Simulation summary

According to PBE, alpha-BaAl<sub>2</sub>Ge<sub>2</sub> has a formation energy of -0.4 eV per atom.
At the r²SCAN level, TiTaC2 [P63/mmc] shows a formation energy of -0.8 eV per atom.
According to r2SCAN+U, monoclinic Li<sub>4</sub>Ti<sub>3</sub>O<sub>8</sub> [#5] has a formation energy of -2.9 eV per atom.
At the r2SCAN+D4 level, rhombohedral LuIr<sub>3</sub>Te<sub>6</sub> [#148] shows a formation energy of -0.6 eV per atom.
According to r²SCAN, pyrochlore Cd<sub>2</sub>Ru<sub>2</sub>O<sub>7</sub> has a formation energy of -1.2 eV per atom.
According to r²SCAN, tetragonal Ni<sub>2</sub>Pd<sub>4</sub>CuZn [#123] has a formation energy of -0.2 eV per atom.
According to PBE, Li2WO4 [I-42d] has a formation energy of -2.3 eV per atom. As measured, Li2WO4 (R-3) has a formation enthalpy of -1603 kJ/mol.
According to r²SCAN, tetragonal YNi<sub>4</sub>Si<sub>2</sub> [#140] has a formation energy of -0.6 eV per atom.
At the r2SCAN+U+rVV10 level, monoclinic CdMnWI<sub>7</sub> [#12] shows a formation energy of -0.6 eV per atom.
According to PBE, KPrTe4 [P4/nbm] has a formation energy of -1.0 eV per atom.
At the r2SCAN+U level, orthorhombic Ca<sub>3</sub>Mn<sub>2</sub>O<sub>7</sub> [#36] shows a formation energy of -2.7 eV per atom.
At the r²SCAN level, SrCaFe2O5 [P4/mmm] shows a formation energy of -2.4 eV per atom.
According to r2SCAN+rVV10, Mg2ZrI6 [P-3m1] has a formation energy of -1.1 eV per atom.
According to r²SCAN, RuTeSe [Pca21] has a formation energy of -0.4 eV per atom.
At the r²SCAN level, cubic BaTa<sub>2</sub>O<sub>6</sub> [#225] shows a formation energy of -3.2 eV per atom.
According to r2SCAN+rVV10, monoclinic Hg<sub>2</sub>SnSe<sub>4</sub> [#7] has a formation energy of -0.3 eV per atom.